At the DFT-PBEsol level, a cluster of 2 Sn atoms on the bare GaAs(110) surface (lowest form found, unreacted with the surface) (remark: the same calculation in r2SCAN+rVV10 missed its lab check; the program warned about an electronic state) shows an E_bind per atom, free-atom reference (positive = stable) of 3.05 eV. At the r²SCAN+rVV10 level, a free-standing (001) film of 4 cation layers cut from θ (C2/m) Al2O3 (indexed on a 11.8 × 2.9 × 5.6 Å cell, bare) (remark: not checked against measurements; it may have no barrier to the lower form; only metastable) shows a diagonal component of the surface stress tensor along the 2.90 Å cell edge (tension positive) of 2.02 N/m, a surface stress component perpendicular to the 2.90 Å axis (positive in tension) of 3.73 N/m and an unsigned shear surface stress along the cell's 2.90 Å side of 1.24 N/m. According to r²SCAN ΔSCF on r²SCAN+rVV10 geometries, a Si atom (bonded to H and 3 C) of intact adsorbed SiHMe3 on bare Ge(100) in the p(2×2) buckled-dimer reconstruction (coverage 0.78 per nm²) (remark: its lab check passed, but had no case like this) has a Si 2p3/2 binding energy (referenced to the vacuum level of the adsorbate-free surface, calibrated to one measured line) of 105.58 eV. At the r²SCAN+rVV10 level, the etch step F(g) → F (on the site's own Si), with none of the surface's bonds parted (the first reaction of F• near the Si-Si back bond of (*Si)3SiCl) on mono-Cl-terminated Si(111), one Cl per top-layer Si (1.15 nm² cell) (remark: its electronic state is in doubt) shows a zero-point contribution to the reaction energy, referenced to the separated reactants and taken to the product of 0.05 eV.